Computed values

Formula; Symmetry; Case; measured; Method; Remark; Magnetic moment per atom [μ_B/atom]
Fe2Al; -; thin (0001)-oriented layer, parent-cubic {111} orientation, thickness of about 10 Å, with replacement of the outermost iron by cobalt; -; PBEsol; -; 1.22
HfCo6Zn5; -; thin (010)-oriented layer, parent-cubic {110} orientation, thickness of about 12 Å, with replacement of the outermost zinc by lithium; -; HSE06; doubtful; 0.81
FeCoNi6; Cmcm, no. 63; -; -; r²SCAN+rVV10; -; 1.17
Ba4PtP; -; (001) film, about 10 Å thick (on the ordered crystal's own axes), with Rh for the outermost Pt; -; r2SCAN; -; 0.06
MgIrCoAl; F-43m; (110) surface, 12.6 Å film; -; PBEsol; -; 0.10
Cr2GaC(11-20) surface; R-3m, no. 166; film thickness 5.7 Å; -; r2SCAN; -; 1.04
Fe2Ni5; C2/c, no. 15; -; -; LDA; -; 1.20
ordered GdNi4Si0.5Ge0.5; Immm, no. 71; -; -; HSE06; -; 1.05
MnNi5; P-62m; (10-10) surface, 14.8 Å film; -; PBEsol; -; 1.03
Mn2Au3Al(110) surface; P4mm, no. 99; film thickness 7.1 Å; -; r2SCAN; -; 1.44
TiMnRh2; P4/mmm; (110) surface, 6.5 Å film; -; r2SCAN; -; 1.03
Fe6GaGe; Fm-3m; -; -; PBEsol+SOC; -; 1.68
PbFe2SnO6(110) surface; Pmn2_1, no. 31; film thickness 8.9 Å; -; rMS-RPBEl; not the ground state; 0.81
MoPt6Ni5; -; thin (001)-oriented layer, thickness ≈ 11 Å, indexed as {110} in the underlying tetragonal cell; -; optPBE-vdW; -; 0.19
FeNiCu2(110) surface; P4mm, no. 99; film thickness 3.5 Å; -; r2SCAN; -; 0.95
VReMoO8; P3m1, no. 156; -; -; r²SCAN+rVV10; -; 0.18
Hf6Fe5Ni(001) surface; Immm, no. 71; film thickness 6.6 Å; -; PBEsol; doubtful; 0.18
MgVO3; Cmcm, no. 63; -; -; TM; -; 0.20
PtNi2(010) surface; C2/m, no. 12; film thickness 3.7 Å; -; PBEsol; -; 0.64
FeSN; Pmn21; -; -; r2SCAN; -; 0.30
CoV; -; thin (110)-oriented layer, approximately 10 Å thick, with Cu on the outermost Co sites; -; PBEsol; doubtful; 0.12
Fe5Sn; P2/m, no. 10; -; -; PBEsol; -; 1.85
NiCu5(11-20) surface; P-3m1, no. 164; film thickness 5.0 Å; -; WC; -; 0.07
NaTbS2; R-3m; -; -; r2SCAN; -; 1.50
CoPd2(001) surface; C2/m, no. 12; film thickness 11.9 Å; -; HSE06; doubtful: the cells may be in different spin or electronic states, so their differences needn't come from the stated change; 0.95
BaLaVO4; Cmcm, no. 63; -; -; PBEsol; -; 0.26
BaVNiP2(100) surface; I-4m2, no. 119; film thickness 5.8 Å; -; PBEsol; -; 0.26
Ti2ZrMoSe8; C2/m, no. 12; -; -; rVV10; -; 0.14
CuC4N2H4Cl2; C2/m; sheet, 1 layer; -; r²SCAN+D3(BJ)-ATM; -; 0.08
LaNiO6I; P312; (11-20) surface, 5.2 Å film; -; r2SCAN; -; 0.22
CrCo2Ge; Fm-3m, no. 225; -; -; WC; -; 1.00
FeB; Cmcm, no. 63; -; FeB (Pnma): saturation moment per atom = 0.56 μB (extrapolated to 0 K); PBEsol; -; 0.56